Calculated properties

[r²SCAN] CsRbMgSn (Amm2), Sb-on-Sn substitution (SbSn) (site 1 of 2), 1 in 8 (remark: doubtful): net μ_spin per cell = 0.250 Bohr magnetons, maximum local spin moment = 0.024 Bohr magnetons
[HISS] Ti4CrCN4 (R-3m), neutral N-on-C antisite, 40-atom cell: net μ_spin per cell = 6.93 Bohr magnetons, maximum local spin moment = 2.535 Bohr magnetons
[rVV10] SnGeS3 (P21/c), Br substituting for S (site 2 of 3), 1 in 24: net μ_spin per cell = 1 Bohr magnetons, maximum local spin moment = 0.143 Bohr magnetons
[HSE03] ordered Cd₀.₆Zn₀.₄Te (Cm), Ga-on-Cd substitution (GaCd) (site 3 of 3), 1 in 9 (remark: doubtful): net μ_spin per cell = 0.500 Bohr magnetons, maximum local spin moment = 0.113 Bohr magnetons
[r2SCAN+rVV10] Ba₂Mn₂As₂O (C2/m), neutral O vacancy (VO), 28-atom cell: net μ_spin per cell = 0.000 Bohr magnetons, maximum local spin moment = 4.289 Bohr magnetons
[EV93] ordered In₀.₁₂₅Ga₀.₆₂₅Al₀.₂₅N (P4̄2m), neutral Al vacancy (VAl) (site 2 of 2), 32-atom cell: net μ_spin per cell = 3 Bohr magnetons, maximum local spin moment = 0.457 Bohr magnetons
[WC] β-Lu₂Si₂O₇, In-on-Si substitution (InSi), 1 in 8: net μ_spin per cell = 0.983 Bohr magnetons, maximum local spin moment = 0.592 Bohr magnetons
[LDA] OsCl4 (Cmmm), Bi substituting for Os, 1 in 6: net μ_spin per cell = 2.993 Bohr magnetons, maximum local spin moment = 1.348 Bohr magnetons
[PBEsol] CaO₂ (C2/c), Na-on-Ca substitution (NaCa), 1 in 18: net μ_spin per cell = 0.938 Bohr magnetons, maximum local spin moment = 0.062 Bohr magnetons
[BEEF-vdW] Rb₂NbSeCl₅ (I4mm), neutral Nb vacancy (VNb), 36-atom cell: net μ_spin per cell = 1.001 Bohr magnetons, maximum local spin moment = 0.374 Bohr magnetons
[r²SCAN] RaMn₂O₃ (C2/m), Fe-on-Mn substitution (FeMn), 1 in 12: net μ_spin per cell = 1 Bohr magnetons, maximum local spin moment = 4.148 Bohr magnetons
[PBEsol] RbSnBi (P6₃mc), Al-on-Sn substitution (AlSn), 1 in 8 (remark: doubtful: the moment doesn't fit the electron count, so bands are partly filled on this k-mesh): net μ_spin per cell = 0.778 Bohr magnetons, maximum local spin moment = 0.157 Bohr magnetons